First-principles data

formula	space group	case	functional	remark	result	lab value
Ga₄Bi₃As	R3m	-	HSE06	-	density of states within about 0.2 eV of the Fermi energy 0.048 states/eV per atom	-
Ge₂BiSbSe₅	Cm	-	PET-MAD-S 1.6 (machine-learned potential)	-	volume per atom 28 Å3/atom	-
SrCu2SiSe4	I-42m	on the lattice of CaCu2SiSe4	PBEsol	without LO-TO splitting	highest Γ-point phonon frequency 429 cm-1	-
Mn₂AlB₂ MAB phase	Cmmm	biaxially strained by +1% in the (001) plane	MACE-MPA-0 (machine-learned potential)	-	energy difference ΔE with respect to the unstrained lattice 2.357 meV atom⁻¹; average in-plane stress (σxx + σyy)/2 (tensile > 0) 4.121 GPa	-
TiGe₃C₄	P3m1	cell parameters taken from TiSi₃C₄	r2SCAN	-	mean NN distance 1.916 Å; average nearest-neighbor distance at the 4-coordinate Ge site 1.915 Å	-
SiGe5	Imm2	-	GFN1-xTB (tight binding)	-	lowest zone-center optical phonon frequency (negative if imaginary) 66.88 cm-1	-
RuRh₃	P4/mmm	-	PET-OMat-S (machine-learned potential)	-	E_form 0.0 eV per atom	-
ZnHfN₂	I4̄2d	biaxially strained by +1.6% in the (001) plane	GW (G₀W₀@HSE06)	-	calculated bandgap energy 3.4 eV	-
YPb₂	Cmcm	biaxially strained by -1.5% in the (100) plane	PET-MAD-S 1.6 (machine-learned potential)	-	lowest zone-center optical phonon frequency (negative if imaginary) 28.35 cm-1	-
Y₃LuB₄	Cm	biaxially strained by -1.6% in the (001) plane	PBEsol	-	lowest zone-center optical phonon frequency (negative if imaginary) 115.6 cm-1	-
BaBi2O6	P-31m	-	SevenNet-0 (machine-learned potential)	-	C44 26.10 GPa; ν (Hill average) 0.304; aggregate compressional wave velocity VP 3.714 km/s; isotropic aggregate VS 1.970 km/s; elastic Debye temperature θD 249.5 K	-
Al4TeSeS2	R3m	-	rev-vdW-DF2	-	volume per atom 25 Å3/atom	-
YZnGa	P6₃mc	4 GPa	r2SCAN	-	lowest zone-center optical phonon frequency (negative if imaginary) 120.5 cm-1	-
SnPt2S6	C2/m	-	RS-DDH+SOC	-	calculated Eg (direct) 2.152 eV	-
Mg2HgZnTe4	P-4m2	-	BEEF-vdW	-	volume per atom 35 Å3/atom	-
TaV₂SiC₄	P3m1	biaxially strained by +2% in the (101̄0) plane	PBEsol	-	lowest zone-center optical phonon frequency (negative if imaginary) 71.20 cm-1	-
Nb6WAl	Pm-3	-	r2SCAN	-	density of states within about 0.2 eV of the Fermi energy 0.733 states/eV per atom	-
Mg₂Sc₆O	Fm3̄m	-	HISS	-	lowest zone-center optical phonon frequency (negative if imaginary) 50.35 cm-1	-
Zn₇S₂Se₃Te₂	R3m	-	r2SCAN	doubtful	c-axis κ_lat at 300 K 7.326 W/(m K)	-
SrCaLa4In2N2	I4/mmm	+3.6% uniaxial strain along [110]	r2SCAN	-	average lateral strain -0.823 %	-
thortveitite-type In₂Si₂O₇	-	under uniaxial strain of -2.4% in the [010] direction	GW (G₀W₀@r2SCAN)	-	calculated Eg (direct) 5.446 eV	-
ScZrTi₂Sb₂	I4mm	-	PBEsol	-	density of states within about 0.4 eV of the Fermi energy 0.853 states/eV per atom; Γ-point frequency of the computational cell's topmost phonon branch 294.1 cm-1	-
TiGaAl	P6̄m2	-	PBEsol	-	E_form -0.3 eV per atom	-
Ti₂AgAl₃	P2/m	-	HSE06	-	density of states within about 0.4 eV of the Fermi energy 0.320 states/eV per atom	-
In₆As₅N	P31m	(101̄0) biaxial strain, ε∥ = +1%, ε⊥ = 0	PBEsol	without LO-TO splitting	highest Γ-point phonon frequency 464 cm-1	-
hexagonal La₂O₃	P3̄m1	under uniaxial strain of +1% in the [11̄00] direction	DD-RSH-CAM	-	calculated bandgap energy 6.3 eV	unstrained La2O3 (P-3m1): band gap = 6.0 eV
Au₃PSe₄	Pmn2₁	-	evGW0@r2SCAN	-	calculated bandgap energy 0.9 eV	-
Rh₂CuAl	I4/mmm	cell parameters taken from Pt₂CuAl	PBEsol	-	density of states within about 0.2 eV of the Fermi energy 1.055 states/eV per atom; average Fermi velocity 3.432 10⁵ m/s	-
Cu₄Ni₂Sn₃Sb₃	R32	biaxially strained by +1% in the (112̄0) plane	PBEsol+DMFT	-	highest long-lived on-site d-electron moment in the paramagnetic (PM) phase 0.057 Bohr magnetons; largest unscreened (instantaneous) d-shell local moment 0.947 Bohr magnetons; quasiparticle mass renormalization 1.076	-
Mn2FeIn	P4/mmm	-	PBEsol+DMFT	-	highest long-lived on-site d-electron moment in the paramagnetic (PM) phase 2.911 Bohr magnetons; largest unscreened (instantaneous) d-shell local moment 3.234 Bohr magnetons	-
MgPbCdSnTe₄	P2/m	-	PBEsol	-	E_form -0.4 eV per atom	-
Hf2NbTiN4	Pmm2	-	r2SCAN	-	volume per atom 11 Å3/atom	-